DFT results

| Compound | Case | Theory | Remark | Arrhenius activation energy of the surface reaction starting from the adsorbed state at 250 °C [eV] | Common logarithm of the forward reaction rate coefficient (per second, from the adsorbed state) at 250 °C | lg(k<sub>rev</sub>/s⁻¹), T = 250 °C | Base-10 logarithm of the reactive sticking coefficient, 250 °C |
|---|---|---|---|---|---|---|---|
| Si-OH/Ge-H-terminated Si<sub>0.5</sub>Ge<sub>0.5</sub>(100), every dimer having OH on its Si and H on its Ge, on alternate sides of the row | reaction O-H* + MoO2Cl2 → O-MoO2Cl* + HCl, 1.22 nm² surface unit cell, gas-phase pressure of 10 Pa | transition-state theory on optB88-vdW//r²SCAN+rVV10 | r2SCAN+rVV10 missed its lab check on sticking probabilities; a lower, reacted state exists; one random arrangement of the alloy | 0.48 | 8.0 | 9.5 | -1.8 |